Computed values

HSE06 (partly with r2SCAN force constants) + T-matrix gives Al on C's site in 4H-SiC (P63mc) (4H polytype, hexagonal (h) C site, charge +4, 1 unpaired electron, Al relaxed off the site, like an interstitial beside a vacancy) (remark: not checked against measurements; the defect's scattering is probably a little low; a charged defect's resonance can depend on the cell's size; leaves out scattering by the defect's spin or reorientation; rough, as its electronic state depends on the k-points) a lowest phonon resonance frequency (sharp or broad resonance) in the scattering phase shifts of 4.7 THz.

r2SCAN + T-matrix predicts that the point defect Bᵢ in wurtzite aluminium nitride (P6₃mc) (q = +1) (remark: not checked against measurements; the defect's scattering is probably a little low; a charged defect's resonance can depend on the cell's size) has a lowest phonon resonance frequency (sharp or broad resonance) in the scattering phase shifts of 5.4 THz.

HSE06 (partly with r2SCAN force constants) + T-matrix predicts that the point defect Clᵢ in zinc-blende gallium monoarsenide (F4̄3m) (q = +1) (remark: not checked against measurements; the defect's scattering is probably a little low; a charged defect's resonance can depend on the cell's size; from a small supercell, whose images affect the defect strongly; rough, as an atom is too loosely held to be harmonic) has a lowest phonon resonance frequency (sharp or broad resonance) in the scattering phase shifts of 1.3 THz.

r2SCAN + T-matrix gives the point defect Cuᵢ in C (carbon) (Fd3̄m) (q = +1) (remark: not checked against measurements; rough, as a distortion around the defect is nearly unstable) a lowest phonon resonance frequency (sharp or broad resonance) in the scattering phase shifts of 1.9 THz.